First-principles data

compound	space group	case	theory	theoretical minimum direct band gap [eV]	E<sub>strained</sub> − E<sub>unstrained</sub> [meV/atom]	shearing stress [GPa]
LuAgO<sub>2</sub> (lutetium silver oxide)	P6<sub>3</sub>/mmc, #194	[0001], [1-100] shear strain component = +2.25%	HSE	4.003	0.299	0.255